## Sn2GeSe6, sheet, +1.5% biaxial strain in its plane
PBE results
electron affinity: 5.71 eV